* fluorite-type AuIn2: DFT-LDA C44 26.04 GPa